Task: estimate the r2SCAN+U result for Fe2SiO4 (space group R-3, No. 148).
Answer: electron mass (in the ab plane) 4.0 m_e

Task: estimate the r2SCAN+rVV10 result for KBr2F8 (space group C2/m, No. 12).
Answer: electron mass (at 2° from c) 2.0 m_e, electron mass (at 2° from the normal to the bc plane) 36 m_e and electron mass (along b) 38 m_e

Q: What does r2SCAN give for CsBiZnF6 (space group P-31c)?
A: The electron mass (in the ab plane) is 1.0 m_e and the electron mass (along c) is 1.3 m_e.

Task: estimate the r2SCAN result for KBaBP2O8 (space group Cc, No. 9).
Answer: electron mass (at 14° from c) 0.54 m_e and electron mass (across that direction) 0.59 m_e

Q: What does r2SCAN+rVV10 give for C8H10O4 (space group P-1)?
A: The electron mass (at 9° from the normal to the bc plane) is 0.88 m_e, the electron mass (at 16° from c) is 3.0 m_e and the electron mass (at 16° from the normal to the ac plane) is 21 m_e.

Task: estimate the r2SCAN result for schuetteite (Hg3O2(SO4)) (space group P3_1, No. 144).
Answer: electron mass (in the ab plane) 0.34 m_e and electron mass (along c) 0.53 m_e

Task: estimate the r2SCAN result for Rb3NaCu2F9 (space group P-3m1, No. 164).
Answer: electron mass (in the ab plane) 18 m_e

Task: estimate the r2SCAN+rVV10 result for RbLiZnTe2 (space group I-4m2).
Answer: electron mass (in the ab plane) 0.20 m_e and electron mass (along c) 0.25 m_e

Q: What does r2SCAN+U+rVV10 give for MgNiCo5O12 (space group P1, No. 1)?
A: The electron mass (at 9° from b) is 7.7 m_e and the electron mass (at 13° from the normal to the bc plane) is 10 m_e.

Q: What does r2SCAN+rVV10 give for C5H5BrClN (space group Pca21)?
A: The electron mass (along c) is 3.3 m_e, the electron mass (along b) is 6.8 m_e and the electron mass (along a) is 14 m_e.

Q: What does r2SCAN+rVV10 give for K2Li2PaSe4 (space group C2/m)?
A: The electron mass (along b) is 2.6 m_e and the electron mass (at 6° from c) is 25 m_e.

Q: What does r2SCAN give for K2TlCd2F7 (space group I4/mmm)?
A: The electron mass (in the ab plane) is 0.68 m_e and the electron mass (along c) is 0.67 m_e.

Task: estimate the r2SCAN+rVV10 result for C12H15ClO3 (space group P-1).
Answer: electron mass (along a) 5.5 m_e

Task: estimate the r2SCAN+rVV10 result for Rb2Cu(O2)Cl4 (space group I4/mmm, No. 139).
Answer: electron mass (in the ab plane) 1.9 m_e

Q: What does r2SCAN give for Ag2PdCl4 (space group Cmce, No. 64)?
A: The electron mass (along a) is 3.3 m_e, the electron mass (along c) is 3.7 m_e and the electron mass (along b) is 4.0 m_e.

Task: estimate the r2SCAN result for Sm2OS2 (space group P21/c).
Answer: electron mass (along b) 1.2 m_e, electron mass (at 4° from c) 1.9 m_e and electron mass (at 4° from the normal to the bc plane) 15 m_e

Q: What does r2SCAN give for Cu6MnTaS8 (space group P-4m2, No. 115)?
A: The electron mass (in the ab plane) is 26 m_e and the electron mass (along c) is 4.8 m_e.

Q: What does r2SCAN+rVV10 give for Sr2MgAs2 (space group Cmc21)?
A: The electron mass (along a) is 0.18 m_e, the electron mass (along c) is 0.75 m_e and the electron mass (along b) is 0.94 m_e.

Q: What does r2SCAN+U give for Li2FeW2O8 (space group P-1, No. 2)?
A: The electron mass (at 2° from c) is 4.1 m_e, the electron mass (at 21° from b) is 6.7 m_e and the electron mass (at 5° from the normal to the bc plane) is 34 m_e.

Q: What does r2SCAN give for BaAg2SiO4 (space group I-42m, No. 121)?
A: The electron mass (in the ab plane) is 0.34 m_e and the electron mass (along c) is 0.44 m_e.

Q: What does r2SCAN give for MgInGaS4 (space group I-4)?
A: The electron mass (in the ab plane) is 0.29 m_e and the electron mass (along c) is 0.31 m_e.

Q: What does r2SCAN+rVV10 give for Rb2PuI6 (space group P-1)?
A: The electron mass (at 2° from b) is 4.1 m_e and the electron mass (at 26° from [101]) is 30 m_e.

Task: estimate the r2SCAN+rVV10 result for C12H15NO4S (space group P-1, No. 2).
Answer: electron mass (at 4° from b) 3.5 m_e and electron mass (at 24° from [111]) 9.4 m_e

Task: estimate the r2SCAN+rVV10 result for Na2La2PaSe6 (space group C2/m, No. 12).
Answer: electron mass (at 18° from the normal to the bc plane) 2.1 m_e, electron mass (along b) 2.8 m_e and electron mass (at 18° from c) 3.2 m_e